Computed values

1. Ni₄PbSn [I4/mmm, no. 139]: r2SCAN mass density 9.91 g/cm³, cohesive energy (E_coh) 4.11 eV per atom, total DOS at the Fermi energy 0.691 per eV per atom
2. CaMgSi [Pnma, no. 62]: PBEsol formation energy per atom -0.47 eV per atom
3. NV⁻ center with two Ge cap atoms in 3C-SiC containing 0.9% ¹³C and 4.7% ²⁹Si under (0, +0.6, 0)% strain: r2SCAN hyperfine tensors nuclear memories per centre 0.769
4. BaOsSi [P4/nmm]: PBE mass density 6.81 g/cm³, cohesive energy (E_coh) 5.33 eV per atom, total DOS at the Fermi energy 0.56 per eV per atom
5. HfO2: monoclinic HfO2 with 1 F and 2 H added, and 1 O removed, in charge state +1, structure fad108: r2SCAN energy referenced to the starting point -0.42 eV
6. TiN on 2.35 nm HfO2 and 0.4 nm SiO2, cap plane with 1 Sc and 2 Zr, oxygen plane with 3 vacant, contact plane with 4 vacant, second plane with 1 C: PBEsol interface line-up with HSE06 oxide band edges effective work function 4.74 eV
7. Si: the Si(001) surface with 1 B, 2 P and 1 H added, structure 729df7: PBEsol energy referenced to the starting point -1.71 eV
8. ScNb₄ [P4/nmm, no. 129]: PBE formation energy per atom 0.04 eV per atom
9. Li₂PbZnO₄ [P2/m, no. 10]: r2SCAN+rVV10 average volume per atom 10.4 Å³ per atom
10. BIBO (BiB₃O₆): r2SCAN stabilisation energy of the self-trapped hole relative to the delocalised hole 0.52 eV, STH level depth 2.02 eV
11. Pt₂Zn [I4/mmm, no. 139]: PBE average volume per atom 14.9 Å³ per atom
12. SrNiO₃ [C2/m, no. 12]: r2SCAN+U calculated energy gap 1.87 eV